Task: estimate the DFT (LDA) result for rhombohedral platinum nickel telluride PtNiTe2 (R3m).
Answer: E_form -0.11 eV/atom

Q: What does DFT (LDA) give for monoclinic ordered MoS1.25Te0.5Se0.25 (Pm)?
A: The E_form is -0.80 eV/atom.

Task: estimate the DFT (LDA) result for W2MoS6 (Cm) (remark: doubtful: it includes the strain energy of another functional's geometry).
Answer: E_form -1.04 eV/atom

Task: estimate the DFT (r2SCAN) result for CoCuSn2 (P-3m1) (remark: doubtful: it includes the strain energy of another functional's geometry).
Answer: E_form 0.08 eV/atom

Q: What does PET-OMat-S (machine-learned potential) give for Zr3TiLi4 (I4mm)?
A: The E_form is 0.10 eV/atom.

Task: estimate the DFT (LDA) result for tetragonal ordered InAs0.6Sb0.4 (I-4m2) (remark: doubtful: it includes the strain energy of another functional's geometry).
Answer: E_form -0.15 eV/atom

Q: What does DFT (r2SCAN) give for α-Ga2O3?
A: The E_form is -2.10 eV/atom.
Experimentally, Ga2O3 (C2/m) has a formation enthalpy of -1080 kJ/mol (298 K).

Q: What does PET-MAD-S 1.6 (machine-learned potential) give for hexagonal Ca-Cu compound CaCu5 (P6/mmm)?
A: The E_form is -0.12 eV/atom.

Q: What does PBE+D3 give for zinc-blende InP (F-43m) (remark: doubtful: it includes the strain energy of another functional's geometry)?
A: The E_form is -0.25 eV/atom.
When InP (F-43m) is measured, the formation enthalpy is -88.7 kJ/mol (298 K).

Q: What does DFT-PBE give for monoclinic magnesium zinc oxide Mg4Zn3O7 (C2/m)?
A: The E_form is -2.08 eV/atom.

Task: estimate the PET-MAD-S 1.6 (machine-learned potential) result for triclinic Cd8Zn4Se5S3Te4 (P1).
Answer: E_form -0.72 eV/atom

Task: estimate the DFT-PBE result for cubic Co-Ir compound Co3Ir (Pm-3m) (remark: doubtful).
Answer: E_form 0.05 eV/atom